Calculations on ScAlSi (Cmcm) (spin-orbit: if heavy) with DFT (r2SCAN) yield a resistivity at 300 K of a square wire 8 nm wide in r2SCAN, with any correction for spin-orbit coupling of 13.5 μΩ cm.

Calculations on V4NiB4 (C2/m) (spin-orbit: if heavy) with DFT (r2SCAN) yield a resistivity at 300 K of a square wire 8 nm wide in r2SCAN, with any correction for spin-orbit coupling of 34.3 μΩ cm.